DFT results

| Compound | Case | Theory | Remark | ⁹¹Zr isotropic hyperfine coupling constant [MHz] |
|---|---|---|---|---|
| baddeleyite (O2Zr) | Ni_Zr center, charge -1, spin 1/2, about C1 symmetry, nucleus: Zr with 7 O at 2.05 to 2.30 Å, 3.8 Å from the atom with the most spin | r2SCAN on HSE06 geometries | hardly checked against measurements for such a metal; the isotropic part is numerically unsure by about 3 MHz; the isotropic part lacks core polarization; in a test radical the isotropic part was over 25% off the all-electron value | 4.36 |